Computed values

defective α-AlF₃(011̄2) surface with one AlF₃ added as an ad-unit, ligand transfer F* + GeCl4 → Cl* + GeFCl3, which hands Cl to the added Al atom (originally bonded to 5 F), 1.92 nm² cell by r2SCAN+rVV10 -> q_Bader(Al, reacting atom) at the TS 2.61 e, q_Bader(F, reacting atom) at the TS -0.80 e, q_Bader(Ge, reacting atom) at the TS 2.11 e, q_Bader(Cl, reacting atom) at the TS -0.78 e
otherwise clean AlN(101̄0) surface, reaction H* + H* → H2(g) (recombinative desorption) at two top atoms that face each other across a trough (Al-H and N-H), 1.23 nm² cell by r2SCAN+rVV10 -> Bader charge of reacting Al (TS) 2.46 e, Bader charge of reacting N (TS) -2.34 e